Computed values

We ran HSE06 on r²SCAN geometries on an O atom (bonded to 1 In, 2 Ga and 1 Zn; 2.87 Å from the defect) at an O vacancy holding one H (charge +1; as H on metal; the missing O was bonded to 2 In, 1 Ga and 1 Zn; nearest metals Ga at 1.6 Å, Zn at 2.0 Å, In at 2.2 Å, In at 2.6 Å and Zn at 3.3 Å) in amorphous InGaZnO4 quenched at 3 K/ps (remark: such values missed their lab check; a learned potential made the glass) and found that its NQCC C_Q for ¹⁷O is 2.08 MHz.
When an O atom (bonded to 1 In and 3 Ga; 3.74 Å from the defect) at interstitial H (charge +1; as a hydroxyl; nearest metals Ga at 2.3 Å, Ga at 2.5 Å, Ga at 2.5 Å, In at 2.6 Å and Zn at 3.0 Å) in amorphous mixed oxide of indium, gallium and zinc in the atomic proportions 2:2:1 is calculated with HSE06 on r²SCAN geometries (remark: such values missed their lab check; a learned potential made the glass), the NQCC C_Q for ¹⁷O is 2.95 MHz.
When an O atom (bonded to 1 In and 2 Ga; to 1 In, 1 Ga and 1 Zn without the defect; 3.45 Å from the defect) at an O vacancy (charge 0; the missing O was bonded to 3 Ga; nearest metals Ga at 1.4 Å, Ga at 1.6 Å, Ga at 3.3 Å, Zn at 3.3 Å and Zn at 3.3 Å) in amorphous mixed oxide of indium, gallium and zinc in the atomic proportions 1:3:2 is calculated with DFT (r2SCAN) (remark: such values missed their lab check; a learned potential made the glass), the NQCC C_Q for ¹⁷O is 4.29 MHz and the electric-field-gradient (EFG) asymmetry η is 0.47.
We ran HSE06 on r²SCAN geometries on an O atom (bonded to 2 In and 1 Ga; 3.27 Å from the defect) at interstitial H (charge -1; as a hydroxyl; nearest metals Ga at 2.5 Å, Ga at 2.5 Å, In at 2.5 Å, In at 2.6 Å and In at 2.7 Å) in In-Ga-O in the amorphous phase (In:Ga at. ratio 3:1) (remark: such values missed their lab check; a learned potential made the glass; metals trap two of the electrons, and in HSE06 such forms are almost never as stable as charge +1) and found that its NQCC C_Q for ¹⁷O is 4.19 MHz.
When an O atom (bonded to 1 In, 1 Ga and 2 Zn; 3.65 Å from the defect) at interstitial H (charge +1; as a hydroxyl; nearest metals In at 2.6 Å, In at 2.7 Å, In at 2.7 Å, Zn at 2.9 Å and Ga at 3.0 Å) in amorphous mixed oxide of indium, gallium and zinc in the atomic proportions 3:1:2 is calculated with DFT (r2SCAN) (remark: such values missed their lab check; a learned potential made the glass; the structure isn't a minimum in HSE06), the NQCC C_Q for ¹⁷O is 3.55 MHz and the electric-field-gradient (EFG) asymmetry η is 0.73.
When an O atom (bonded to 1 In, 1 Ga and 1 Zn; 3.01 Å from the defect) at an O vacancy holding one H (charge -1; as H on metal; the missing O was bonded to 1 In, 1 Ga and 1 Zn; nearest metals Zn at 1.9 Å, In at 2.2 Å, Ga at 2.4 Å, Ga at 3.0 Å and Ga at 3.4 Å) in amorphous mixed oxide of indium, gallium and zinc in the atomic proportions 2:1:1 is calculated with LAK on r²SCAN geometries (remark: such values missed their lab check; a learned potential made the glass; metals trap two of the electrons, and in HSE06 such forms are almost never as stable as charge +1; includes a lasting rearrangement of the glass), the NQCC C_Q for ¹⁷O is 3.72 MHz.
We ran DFT (r2SCAN) on an O atom (bonded to 2 In and 2 Zn; to 3 In and 2 Zn without the defect; 2.78 Å from the defect) at an O vacancy (charge +2; the missing O was bonded to 1 In and 3 Zn; nearest metals Zn at 2.0 Å, Zn at 2.3 Å, In at 2.6 Å, Zn at 2.7 Å and Zn at 3.3 Å) in amorphous In-Zn oxide (In:Zn = 1:3) (remark: such values missed their lab check; a learned potential made the glass) and found that its NQCC C_Q for ¹⁷O is 2.53 MHz and its electric-field-gradient (EFG) asymmetry η is 0.11.
We ran LAK on r²SCAN geometries on an O atom (bonded to 2 In and 1 Ga; 3.12 Å from the defect) at interstitial H (charge -1; as H on metal; nearest metals Ga at 1.7 Å, In at 2.0 Å, Ga at 3.3 Å, In at 3.3 Å and In at 3.4 Å) in In-Ga-O in the amorphous phase (In:Ga at. ratio 1:1) (remark: such values missed their lab check; a learned potential made the glass; usually not the lowest form at this charge) and found that its NQCC C_Q for ¹⁷O is -5.08 MHz.